First-principles data

tetragonal spinel LiZnNbO4 in P4322, on the r2SCAN+D4 structure by r2SCAN meta-GGA => electronic contribution to the dielectric constant 4.22
orthorhombic Sb2Se3 by r2SCAN+D3 => electronic contribution to the dielectric constant 15.0; vs experiment: electronic permittivity 15.1 (Sb2S3 type, single crystal, along c, 90 K, infrared reflectivity)
rutile ZnF2 in P42/mnm by PBE0 => electronic contribution to the dielectric constant 2.29
LiBa4Ta3O12 in P63mc by HSE06 hybrid DFT => electronic contribution to the dielectric constant 4.11
AgI in F-43m by r2SCAN+rVV10 => electronic contribution to the dielectric constant 4.73; vs experiment: electronic permittivity 4.9 (zincblende)
ErFeO3 in Pnma by revPBE+D3 => electronic contribution to the dielectric constant 11.4
cubic perovskite SrGeO3 by PBE0 => electronic contribution to the dielectric constant 3.96
wolframite-type MnMoO4 in P2/c by HSEsol => electronic contribution to the dielectric constant 5.59